Calculated properties

| formula | case | functional | remark | result |
|---|---|---|---|---|
| F-43m BAs containing 5.7×10²⁰ cm⁻³ of C_As defects (1.56% of As sites) | periodic array of neutral dopants, at the undoped r2SCAN lattice, site symmetry -43m | r²SCAN | not checked against measurements | interatomic distance from C averaged over its first nearest neighbors (1NN) 1.729 Å; displacement of the C atom from its ideal lattice site 0.00 Å; avg. NN bond length of the replaced host atom (undoped) 2.072 Å |
| heavily C-doped Si3Ge (P-4m2) with 1.04% substitution on the Si sublattice (3.8×10²⁰ cm⁻³) | ordered alloy, periodic array of neutral dopants, site beside 4 Si, at the undoped r2SCAN lattice, site symmetry -42m | r²SCAN | not checked against measurements; another form is close in energy, and other methods may prefer it | interatomic distance from C averaged over its first nearest neighbors (1NN) 2.032 Å; displacement of the C atom from its ideal lattice site 0.00 Å; avg. NN bond length of the replaced host atom (undoped) 2.362 Å; mean linear strain ε_lin if the fixed-cell constraint were released -0.308 %; eigenstrain along the c axis -0.296 %; stress-free strain perpendicular to c -0.313 % |